DFT results

## PdCr₂O₆ in Pnnm
r2SCAN+U results
mean electron effective mass: 12.00 m_e